Within r²SCAN+rVV10 shifted to the HSE06 gap, C14H13N2O6V (P-1, No. 2) is found to have a refractive index at long wavelengths of 1.98, an electronic permittivity of 3.93, a refractive index at 589 nm of 2.23, a birefringence at long wavelengths of 0.690, a birefringence at 589 nm of 1.114 and an onset of direct absorption at 1 per μm of 2.16 eV.
Sm2USe5 (Pnma) was studied in r²SCAN+rVV10 shifted to the HSE06 gap, where its refractive index at long wavelengths equals 2.90, its electronic permittivity equals 8.43, its refractive index at 589 nm equals 3.26, its birefringence at long wavelengths equals 0.173, its birefringence at 589 nm equals 0.469 and its onset of direct absorption at 1 per μm equals 1.47 eV.
SnWO4 (P21/c) was studied in r²SCAN shifted to the HSE06 gap, where its refractive index at long wavelengths equals 2.32, its electronic permittivity equals 5.40, its refractive index at 589 nm equals 2.46, its birefringence at long wavelengths equals 0.130, its birefringence at 589 nm equals 0.177 and its Abbe number equals 12.
Within r²SCAN+rVV10 shifted to the HSE06 gap, K2LiSbBr6 (R-3, No. 148) is found to have a refractive index at long wavelengths of 2.04, an electronic permittivity of 4.15, a refractive index at 589 nm of 2.15, a birefringence at long wavelengths of 0.020, a birefringence at 589 nm of 0.013 and a Abbe number of 11.
Zr2N2Se (Immm, No. 71) was studied in r²SCAN shifted to the HSE06 gap, where its refractive index at long wavelengths equals 2.72, its electronic permittivity equals 7.42, its refractive index at 589 nm equals 2.94, its birefringence at long wavelengths equals 0.375, its birefringence at 589 nm equals 0.507 and its onset of direct absorption at 1 per μm equals 2.55 eV.
Within r²SCAN+rVV10 shifted to the HSE06 gap, Cs2NpBr5Cl (I4mm) is found to have a refractive index at long wavelengths of 1.80, an electronic permittivity of 3.25, a refractive index at 589 nm of 1.84, a birefringence at long wavelengths of 0.014, a birefringence at 589 nm of 0.016 and a Abbe number of 27.
ordered Mg0.5Hg0.5Se (I-42d, No. 122) was studied in r²SCAN+rVV10 shifted to the HSE06 gap, where its refractive index at long wavelengths equals 2.51, its electronic permittivity equals 6.32, its refractive index at 589 nm equals 2.81, its birefringence at long wavelengths equals 0.016, its birefringence at 589 nm equals 0.036 and its onset of direct absorption at 1 per μm equals 1.74 eV.
Be4B6O12S (I-43m, No. 217) was studied in r²SCAN shifted to the HSE06 gap, where its refractive index at long wavelengths equals 1.73, its electronic permittivity equals 3.00, its refractive index at 589 nm equals 1.74, its Abbe number equals 80, its onset of direct absorption at 1 per μm equals 9.09 eV and its calculated onset above band gap equals 0.00 eV.
Within r²SCAN+U shifted to the HSE06 gap, Eu2NiMnO6 (P21/c) is found to have a refractive index at long wavelengths of 2.52, an electronic permittivity of 6.33, a refractive index at 589 nm of 2.97, a birefringence at long wavelengths of 0.084, a birefringence at 589 nm of 0.193 and an onset of direct absorption at 1 per μm of 2.28 eV.
Within r²SCAN shifted to the HSE06 gap, SrNbO2N (Ima2) is found to have a refractive index at long wavelengths of 2.38, an electronic permittivity of 5.68, a refractive index at 589 nm of 2.51, a birefringence at long wavelengths of 0.228, a birefringence at 589 nm of 0.306 and an onset of direct absorption at 1 per μm of 3.05 eV.
As measured, Yb2Si2O7 (C2/m) has a refractive index of 1.768 (keiviite-(Yb), thortveitite type, single crystal, at 589 nm, greatest principal value, natural mineral, some Y substitution). ytterbium pyrosilicate (Yb2Si2O7) (C2/m, No. 12) was studied in r²SCAN shifted to the HSE06 gap, where its refractive index at long wavelengths equals 1.67, its electronic permittivity equals 2.78, its refractive index at 589 nm equals 1.68, its birefringence at long wavelengths equals 0.042, its birefringence at 589 nm equals 0.044 and its Abbe number equals 71.
Pd2GeO6 (C2/m) was studied in r²SCAN+rVV10 shifted to the HSE06 gap, where its refractive index at long wavelengths equals 2.56, its electronic permittivity equals 6.55, its refractive index at 589 nm equals 2.73, its birefringence at long wavelengths equals 0.580, its birefringence at 589 nm equals 0.669 and its Abbe number equals 12.
GdVO3 (Pc, No. 7) was studied in r²SCAN+U shifted to the HSE06 gap, where its refractive index at long wavelengths equals 2.25, its electronic permittivity equals 5.06, its refractive index at 589 nm equals 2.38, its birefringence at long wavelengths equals 0.053, its birefringence at 589 nm equals 0.057 and its onset of direct absorption at 1 per μm equals 2.34 eV.
EuMgNiH4 (P213, No. 198) was studied in r²SCAN shifted to the HSE06 gap, where its refractive index at long wavelengths equals 2.56, its electronic permittivity equals 6.55, its refractive index at 589 nm equals 2.97, its onset of direct absorption at 1 per μm equals 2.37 eV, its calculated onset above band gap equals 0.29 eV and its onset of direct absorption at 10 per μm equals 2.44 eV.
Ca2SiSe4 (P21/m, No. 11) was studied in r²SCAN+rVV10 shifted to the HSE06 gap, where its refractive index at long wavelengths equals 2.40, its electronic permittivity equals 5.76, its refractive index at 589 nm equals 2.53, its birefringence at long wavelengths equals 0.048, its birefringence at 589 nm equals 0.046 and its Abbe number equals 14.
Within r²SCAN+U+rVV10 shifted to the HSE06 gap, KPbFe2I8 (P1, No. 1) is found to have a refractive index at long wavelengths of 2.19, an electronic permittivity of 4.78, a refractive index at 589 nm of 2.53, a birefringence at long wavelengths of 0.070, a birefringence at 589 nm of 0.131 and an onset of direct absorption at 1 per μm of 1.86 eV.
BaAgAuGeSe4 (C2, No. 5) was studied in r²SCAN+rVV10 shifted to the HSE06 gap, where its refractive index at long wavelengths equals 2.73, its electronic permittivity equals 7.47, its refractive index at 589 nm equals 3.08, its birefringence at long wavelengths equals 0.211, its birefringence at 589 nm equals 0.338 and its onset of direct absorption at 1 per μm equals 1.97 eV.
Cs2Li2GeS4 (P-1, No. 2) was studied in r²SCAN+rVV10 shifted to the HSE06 gap, where its refractive index at long wavelengths equals 1.98, its electronic permittivity equals 3.92, its refractive index at 589 nm equals 2.04, its birefringence at long wavelengths equals 0.032, its birefringence at 589 nm equals 0.037 and its Abbe number equals 22.
Within r²SCAN shifted to the HSE06 gap with spin–orbit coupling, Ba2AtBr3 (P-4m2) is found to have a refractive index at long wavelengths of 1.87, an electronic permittivity of 3.50, a refractive index at 589 nm of 1.92, a birefringence at long wavelengths of 0.006, a birefringence at 589 nm of 0.007 and a Abbe number of 25.
Within r²SCAN+rVV10 shifted to the HSE06 gap, RbLiBeTe2 (I-4m2, No. 119) is found to have a refractive index at long wavelengths of 2.32, an electronic permittivity of 5.40, a refractive index at 589 nm of 2.46, a birefringence at long wavelengths of 0.043, a birefringence at 589 nm of 0.061 and a Abbe number of 12.
CuNi2(PO4)2 (P21/c, No. 14) was studied in r²SCAN+U shifted to the HSE06 gap, where its refractive index at long wavelengths equals 1.76, its electronic permittivity equals 3.09, its refractive index at 589 nm equals 1.79, its birefringence at long wavelengths equals 0.093, its birefringence at 589 nm equals 0.108 and its Abbe number equals 37.
CsLiNpBr5 (P-1, No. 2) was studied in r²SCAN+rVV10 shifted to the HSE06 gap, where its refractive index at long wavelengths equals 1.76, its electronic permittivity equals 3.08, its refractive index at 589 nm equals 1.79, its birefringence at long wavelengths equals 0.039, its birefringence at 589 nm equals 0.043 and its Abbe number equals 34.
CsPuCl6 (C2/m, No. 12) was studied in r²SCAN+rVV10 shifted to the HSE06 gap, where its refractive index at long wavelengths equals 1.87, its electronic permittivity equals 3.50, its refractive index at 589 nm equals 2.00, its birefringence at long wavelengths equals 0.009, its birefringence at 589 nm equals 0.030 and its onset of direct absorption at 1 per μm equals 2.37 eV.
K2HfI2Br4 (I4/mmm, No. 139) was studied in r²SCAN+rVV10 shifted to the HSE06 gap, where its refractive index at long wavelengths equals 1.95, its electronic permittivity equals 3.79, its refractive index at 589 nm equals 2.03, its birefringence at long wavelengths equals 0.041, its birefringence at 589 nm equals 0.052 and its Abbe number equals 16.
Within r²SCAN shifted to the HSE06 gap, Rb2Ce(BO3)2 (R-3m, No. 166) is found to have a refractive index at long wavelengths of 1.78, an electronic permittivity of 3.18, a refractive index at 589 nm of 1.84, a birefringence at long wavelengths of 0.123, a birefringence at 589 nm of 0.146 and a Abbe number of 18.
CsTlAg2Br6 (R3, No. 146) was studied in r²SCAN+rVV10 shifted to the HSE06 gap, where its refractive index at long wavelengths equals 2.25, its electronic permittivity equals 5.08, its refractive index at 589 nm equals 2.34, its birefringence at long wavelengths equals 0.013, its birefringence at 589 nm equals 0.196 and its onset of direct absorption at 1 per μm equals 1.33 eV.
Sr2Bi2O5 (Ima2, No. 46) was studied in r²SCAN shifted to the HSE06 gap with spin–orbit coupling, where its refractive index at long wavelengths equals 2.24, its electronic permittivity equals 5.03, its refractive index at 589 nm equals 2.43, its birefringence at long wavelengths equals 0.065, its birefringence at 589 nm equals 0.124 and its onset of direct absorption at 1 per μm equals 2.27 eV.
Within r²SCAN+rVV10 shifted to the HSE06 gap, C12H8Cl3NO2S (P-1, No. 2) is found to have a refractive index at long wavelengths of 1.79, an electronic permittivity of 3.22, a refractive index at 589 nm of 1.84, a birefringence at long wavelengths of 0.225, a birefringence at 589 nm of 0.255 and a Abbe number of 23.
Within r²SCAN+U shifted to the HSE06 gap, Na2CuNiF7 (Imma, No. 74) is found to have a refractive index at long wavelengths of 1.79, an electronic permittivity of 3.21, a refractive index at 589 nm of 2.68, a birefringence at long wavelengths of 0.164, a birefringence at 589 nm of 0.835 and an onset of direct absorption at 1 per μm of 1.99 eV.
CsCm2Ti2NbO10 (Cm) was studied in r²SCAN shifted to the HSE06 gap, where its refractive index at long wavelengths equals 2.11, its electronic permittivity equals 4.44, its refractive index at 589 nm equals 2.16, its birefringence at long wavelengths equals 0.062, its birefringence at 589 nm equals 0.061 and its Abbe number equals 28.
Within r²SCAN+rVV10 shifted to the HSE06 gap, alpha-dirubidium telluride is found to have a refractive index at long wavelengths of 1.98, an electronic permittivity of 3.93, a refractive index at 589 nm of 2.13, a birefringence at long wavelengths of 0.020, a birefringence at 589 nm of 0.027 and an onset of direct absorption at 1 per μm of 2.71 eV.
CuGaCrO4 (P4122, No. 91) was studied in r²SCAN+U shifted to the HSE06 gap, where its refractive index at long wavelengths equals 2.31, its electronic permittivity equals 5.35, its refractive index at 589 nm equals 2.71, its birefringence at long wavelengths equals 0.039, its birefringence at 589 nm equals 0.049 and its onset of direct absorption at 1 per μm equals 2.36 eV.